| Compound | System | Theory | Remark | Result |
|---|---|---|---|---|
| wurtzite Al0.67Sc0.33N with Y on 8.33% of the cation sites | (0001) film at +3% biaxial strain, one quasi-random Al28Sc16Y4N48 cell, uniform polarization reversal through the layered hexagonal structure | r²SCAN+rVV10 | - | volume per cation site (at the transition state) 22.59 Å³; c/a ratio (at the transition state) 1.297; computed band gap (at the transition state) 1.5 eV |
| V_Si on Pd₂Si(101̄1) (Fe₂P prototype, Pd termination) | unreconstructed surface, lowest-energy termination | r²SCAN | not checked against measurements; a lower form of the defect may exist; the crystal distorts easily, so it may depend on the cell | effective formation energy (against the bulk, stoichiometric crystal at 300 °C) 0.53 eV |